We ran transition-state theory on PBEsol with r²SCAN+rVV10's prefactor on a single Mo adatom on Mo(110) with Ga in a quarter of its top layer (remark: not checked against measurements; the added element's arrangement is assumed) and found that its Γ_hop per path in the easiest direction at 25 °C is 3.3e-10 s⁻¹, its Γ_hop per path in the easiest direction at 100 °C is 8.5e-06 s⁻¹, its Γ_hop per path in the easiest direction at 250 °C is 0.89 s⁻¹ and its Γ_hop per path in the easiest direction at 400 °C is 540 s⁻¹. We ran transition-state theory on RPBE with PBEsol's prefactor on a single Mo adatom on one layer of pseudomorphic Co on Cu(100) (remark: not checked against measurements; the adatom is metastable, as it's lower once it enters or rearranges the surface; the added element's arrangement is assumed) and found that its Γ_hop per path in the easiest direction at 25 °C is 4.5 s⁻¹, its Γ_hop per path in the easiest direction at 100 °C is 970 s⁻¹, its Γ_hop per path in the easiest direction at 250 °C is 450000 s⁻¹ and its Γ_hop per path in the easiest direction at 400 °C is 1.4e+07 s⁻¹.